Within r2SCAN ΔSCF on r2SCAN+rVV10 geometries, a C atom (in C8H25HfN4; bonded to 3 H and N; C-N 1.44 Å; one of 6 alike) of reacted Hf(NMe2)4 (turned into C8H25HfN4 (with H from the slab, on O)) on Si0.5Ge0.5(100), with OH on each dimer's Si and H on its Ge, on alternate sides of the row (coverage 0.82 per nm²) (remark: its lab check passed, but had no case like this; one random arrangement of the alloy; other products may be lower) is found to have a binding energy Eb of the carbon 1s level with respect to the vacuum level of the surface without adsorbates (calibrated to one measured line) of 290.24 eV.

A C atom (bonded to N and 2 C, and to Co of the surface) of intact adsorbed benzotriazole on bare Co(0001) (coverage 1.19 per nm²) was studied in r2SCAN ΔSCF on r2SCAN+rVV10 geometries (remark: its lab check passed, but had no case like this), where its C 1s core-level binding energy (CLBE, Fermi-level reference, aligned to one measured peak) equals 285.42 eV.

Within PBEsol ΔSCF on r2SCAN+rVV10 geometries, a C atom (bonded to 2 H and C, and to O of the surface) of intact adsorbed C2H4 on hydroxylated wurtzite ZnO(0001), with 5.6 bridging OH per nm² (coverage 0.92 per nm²) (remark: the slab has an unscreened polarization field; the slab's own field lowers the top's lines by roughly 0.2 eV against the substrate's; a bond of the surface opens) is found to have a binding energy Eb of the carbon 1s level with respect to the vacuum level of the surface without adsorbates (calibrated to one measured line) of 289.45 eV.

An added C atom (bonded to 1 Al at 1.89 Å and 4 Mo at 2.01 to 2.34 Å; 0.9 Å outside the electrode's outer plane) at C on O's site (0.9 Å outside the electrode's outer plane) in a stack of amorphous Al2O3 film with Mo(110) top and bottom electrodes and 6.2 × 10¹⁴ cm⁻² of extra oxygen was studied in LAK ΔSCF on r2SCAN geometries (remark: atoms' shifts narrowly missed their lab check; one small model of the interface; the stack has a lower, rebuilt form; includes a wider rearrangement of the stack; atoms move off their sites; the oxide's binding energies are probably too high), where its C 1s XPS peak position in binding energy (EF = 0, calibrated to one measured peak) equals 282.03 eV.

A surface C atom (bonded to 3 C, and to O of the adsorbate; level with the adsorbate-free surface's top heavy atom) beside reacted atomic O (turned into OH (with H from the slab, on C)) on diamond(100)-(2×1), with one H on each dimer atom (coverage 0.99 per nm²) was studied in PBEsol ΔSCF on r2SCAN+rVV10 geometries (remark: other products may be lower), where its binding energy Eb of the carbon 1s level with respect to the vacuum level of the surface without adsorbates (calibrated to one measured line) equals 290.01 eV and its XPS chemical shift of C 1s from the substrate component equals 1.53 eV.

A C atom (in CHO2; bonded to H and 2 O) of reacted HCOOH (split into CHO2 (on In) and H (on O)) on fluorinated bixbyite In2O3(111), with 3.4 bridging F per nm² (coverage 0.56 per nm²) was studied in HSE06 ΔSCF on r2SCAN+rVV10 geometries (remark: its lab check passed, but had no case like this; other products may be lower; less sure, as electrons probably drifted into a level that the hole pulls down), where its binding energy Eb of the carbon 1s level with respect to the vacuum level of the surface without adsorbates (calibrated to one measured line) equals 294.56 eV.

Within HSE06 ΔSCF on r2SCAN+rVV10 geometries, a C atom (bonded to H, O and 2 C) of intact adsorbed InMe2(OiPr) on (101) surface of α-cristobalite SiO2 with a single-silanol density of 4.9 nm⁻² (coverage 0.61 per nm²) (remark: its lab check passed, but had no case like this; at best metastable, as a reacted form is lower) is found to have a binding energy Eb of the carbon 1s level with respect to the vacuum level of the surface without adsorbates (calibrated to one measured line) of 291.85 eV.

Within r2SCAN ΔSCF on r2SCAN+rVV10 geometries, a C atom (bonded to O and 2 C) of intact adsorbed acetylacetone (enol) on clean GaN(10-10) (coverage 1.01 per nm²) (remark: its lab check passed, but had no case like this; at best metastable, as a reacted form is lower; less sure, as electrons probably drifted into a level that the hole pulls down) is found to have a binding energy Eb of the carbon 1s level with respect to the vacuum level of the surface without adsorbates (calibrated to one measured line) of 291.87 eV.